{"compound": "MoP (molybdenum phosphide)", "space_group": "No. 187", "method": "DFT (PBE)", "E_form [eV/atom]": -0.69}
{"compound": "Ga2In2SSe3", "space_group": "No. 156", "system": "substitutional phosphorus impurity at the sulfur site, 1 in 4", "method": "DFT (LDA)", "remark": "doubtful: the moment doesn't fit the electron count, so bands are partly filled on this k-mesh", "M_tot per cell [Bohr magnetons]": 0.553, "maximum local spin moment [Bohr magnetons]": 0.110}
{"compound": "Co", "space_group": "Fm-3m", "system": "(001) surface, 5.2 Å film", "method": "rev-vdW-DF2", "vacuum work function [eV]": 5.01, "measured": "Co (fcc, Fm-3m): work function = 5 eV"}
{"compound": "AsBrMg2", "space_group": "No. 187", "method": "AM05", "average volume per atom [Å³ per atom]": 26.5}
{"compound": "C3HfVW", "space_group": "No. 156", "system": "(11-20) facet, 9.4 Å film", "method": "DFT (PBE)", "surface formation energy [J m-2]": 2.69}
{"compound": "MoSi4W", "space_group": "No. 65", "method": "BLYP", "remark": "doubtful: it includes the strain energy of another functional's geometry", "E_form [eV/atom]": -0.01}
{"compound": "CdI2-type hafnium disulfide", "system": "2D sheet, 2 layers", "method": "vdW-DF-cx", "VBM depth below vacuum [eV]": 6.26}
{"compound": "WS3 (tungsten trisulfide)", "space_group": "No. 74", "system": "neutral missing sulfur atom (3-fold site), 32-atom cell", "method": "DFT (PBEsol)", "mean radial displacement of the defect's first coordination shell (positive outward) [Å]": 0.075, "largest displacement magnitude among host-lattice atoms [Å]": 0.207}